1. LiCs2Sb (Cmcm, #63): r²SCAN+rVV10 formation energy per atom -0.63 eV per atom
2. In3AuSr (I4mm, #107): r2SCAN formation energy per atom -0.56 eV per atom
3. Gd2Be2GeO7 (P-421m): r2SCAN formation energy per atom -3.08 eV per atom
4. Li3AgCl4 (Pmn21): r2SCAN formation energy per atom -1.70 eV per atom
5. Co7Ge (Pmm2, #25): r2SCAN formation energy per atom 0.03 eV per atom
6. wurtzite CdSe (P63mc): HSE06+D3 formation energy per atom -0.69 eV per atom; vs experiment: formation enthalpy = -144.8 kJ/mol (hexagonal, 298 K)
7. Sr2AsI (R-3m, #166): r²SCAN+rVV10 formation energy per atom -1.71 eV per atom
8. o-Ni4B3: r2SCAN formation energy per atom -0.28 eV per atom; vs experiment: formation enthalpy = -179.1 kJ/mol, or -0.2652 eV/atom (orthorhombic, 298 K)
9. HgRbAs (P63/mmc, #194): r²SCAN+rVV10 formation energy per atom -0.45 eV per atom
10. ordered Hg0.75Zn0.25Te (I-42m, #121): r²SCANh formation energy per atom -0.33 eV per atom
11. Au3K3Sb2 (R-3m, #166): PBEsol formation energy per atom -0.42 eV per atom
12. Bi5AgS8 (C2/m, #12): HSE06 formation energy per atom -0.33 eV per atom